DFT results

Zr6ZnTe2 (space group P-62m)
functional: r²SCAN
calculated band-gap energy: 0.0 eV